compound; space group; system; theory; remark; calculated band gap E_g [eV]
ordered Sc₀.₅Al₀.₅N; R3m; biaxially strained by +2% in the (0001) plane; DD-RSH-CAM; -; 4.57
ordered InTe₀.₅S₀.₅; Pmn2₁; -; DFT-LDA; doubtful: the k-points may have missed a band edge, or a crossing of bands; 0.59
Ti₆RhNi; Pm3̄; -; HSE06 hybrid DFT; -; 0.00
Mg2Al2S3Te2; P-3m1; -; DFT-LDA; -; 2.29
GeSi8C; R3m; +1.5% biaxial strain in the (10-10) plane; r2SCAN+SOC; -; 0.00
CdZn₃S₂Se₂; P3m1; -; r2SCAN meta-GGA; -; 1.83
Li₂GaRhO₄; P2/m; -; DD-r2SCANH; -; 4.27
AgCuIn₂SeSTe₂; P1; -; optPBE-vdW; -; 0.00